Calculated properties

alpha-Al2O3 [No. 167], pair made of Al-site Ca and a vacancy on the O sublattice, charge 0, spin 1/2, about C1 symmetry, nucleus: Al with 5 O at 1.76 to 1.98 Å, 3.79 Å from the atom with the most spin
functional: PBEsol on HSE06 geometries
²⁷Al quadrupolar coupling constant: 5.80 MHz
net spin within the atom's Voronoi cell: 0.083 electrons

w-AlN, pair made of Al-site B and N-site O, charge 0, spin 1/2, about Cs symmetry, nucleus: Al with 4 N at 1.87 to 1.90 Å, 4.82 Å from the atom with the most spin, mean of 2 alike
functional: HSE06
²⁷Al quadrupolar coupling constant: 2.26 MHz
electric field gradient asymmetry parameter: 0.54
net spin within the atom's Voronoi cell: 0.005 electrons
spin-up minus spin-down s occupation in the atom's PAW sphere: 0.002 electrons
local p-channel spin population (PAW-sphere projection): 0.002 electrons

hafnium oxide (HfO2) [No. 29], pair made of Hf-site Al and O-site N, charge +1, spin 1/2, on the O site with 3 Hf at a mean 2.10 Å, about C1 symmetry, nucleus: Al with 4 O at 1.81 to 2.02 Å and 1 N at 1.93 Å, part of the defect, 1.93 Å from the atom with the most spin
functional: DD-PBE0 on HSE06 geometries
remark: the electron may be partly the host's own
²⁷Al quadrupolar coupling constant: -10.3 MHz
net spin within the atom's Voronoi cell: -0.004 electrons

N2OSi2 [No. 36], pair made of Si-site Al and Si-site Al, charge +1, spin 3/2, about C1 symmetry, nucleus: Al with 1 O at 1.67 Å and 3 N at 1.79 to 1.89 Å, part of the defect, 1.88 Å from the atom with the most spin
functional: PBEsol on HSE06 geometries
remark: not a gapped ground state in this method
²⁷Al quadrupolar coupling constant: -8.93 MHz
net spin within the atom's Voronoi cell: 0.000 electrons

hafnium zirconium oxide (HfZrO4) [No. 7], pair made of Hf-site Al and O-site C, polar orthorhombic phase, Hf and Zr in alternate (001) planes, charge 0, spin 1/2, on the O site with 2 Hf and 1 Zr at a mean 2.11 Å, about C1 symmetry, nucleus: Al with 3 O at 1.77 to 1.85 Å and 1 C at 1.93 Å, part of the defect, 1.93 Å from the atom with the most spin
functional: HSE06
²⁷Al quadrupolar coupling constant: -19.3 MHz
electric field gradient asymmetry parameter: 0.55
net spin within the atom's Voronoi cell: 0.012 electrons
spin-up minus spin-down s occupation in the atom's PAW sphere: -0.005 electrons
local p-channel spin population (PAW-sphere projection): -0.001 electrons
d-projected spin magnetization within the atom's PAW sphere: 0.005 electrons

C [Fd-3m], Al on C's site next to a vacancy of C, charge 0, spin 1/2, about Cs symmetry, nucleus: Al with 6 C at 1.98 to 2.06 Å, part of the defect, 2.06 Å from the atom with the most spin
functional: PBEsol on HSE06 geometries
²⁷Al quadrupolar coupling constant: 1.67 MHz
net spin within the atom's Voronoi cell: 0.033 electrons

wurtzite GaN, pair made of Ga-site Al and Ga-site Fe, charge 0, spin 5/2, about C1 symmetry, nucleus: Al with 4 N at 1.89 to 1.91 Å, part of the defect, 3.18 Å from the atom with the most spin
functional: r2SCAN on HSE06 geometries
²⁷Al quadrupolar coupling constant: 0.81 MHz
net spin within the atom's Voronoi cell: 0.011 electrons

diamond cubic Si, pair made of substitutional Al and substitutional Te, charge 0, spin 1/2, about C3v symmetry, nucleus: Al with 3 Si at 2.40 Å and 1 Te at 2.69 Å, part of the defect, 4.27 Å from the atom with the most spin
functional: PBEsol on HSE06 geometries
remark: the cell is far too small for this state
²⁷Al quadrupolar coupling constant: 18.8 MHz
net spin within the atom's Voronoi cell: 0.017 electrons

4H-CSi, pair made of Si-site Al and Si-site Mg, 4H polytype, charge -1, spin 1, on the hexagonal site of Si and the quasi-cubic site of Si, about Cs symmetry, nucleus: Al with 4 C at 1.96 to 1.99 Å, part of the defect, 1.96 Å from the atom with the most spin
functional: DD-PBE0 on HSE06 geometries
²⁷Al quadrupolar coupling constant: 4.64 MHz
net spin within the atom's Voronoi cell: 0.012 electrons